DFT results

* monoclinic InGaSnO₅ [P2/m]: Boltzmann equation in r2SCAN wave-like tunneling fraction of the lattice thermal conductivity at 300 K from the Boltzmann transport equation with r2SCAN 2.93 %, ratio of maximum to minimum directional lattice thermal conductivity at 300 K from the Boltzmann transport equation with the r2SCAN functional 3.38, lowest directional κ_L at 300 K (r2SCAN, phonon BTE) 7.18 W m⁻¹ K⁻¹, average frequency-normalised phonon linewidth at 300 K (Boltzmann transport, r2SCAN) 1.01 %, directionally averaged lattice contribution to the thermal conductivity at 300 K (DFT, r2SCAN) 14.0 W m⁻¹ K⁻¹